At the GGA-PBEsol level, In4Se5S (space group No. 6) shows a lowest q = 0 optical phonon frequency ν_opt (minus sign if imaginary) of 26.60 cm^-1.
According to GGA-PBEsol, Zn2SnO4 (space group I-42m) has a volume per atom of 14.2 Å^3/atom.
According to HSE06 hybrid DFT, sodium zinc arsenide (Na4ZnAs2) (space group No. 166) (biaxially strained by -0.8% in the (0001) plane) has a calculated E_gap of 1.18 eV.
According to MACE-MPA-0 (machine-learned potential), intermetallic Ni3Zn (space group No. 221) (same cell size and shape as Ni3Al) has a lowest q = 0 optical phonon frequency ν_opt (minus sign if imaginary) of 163.5 cm^-1.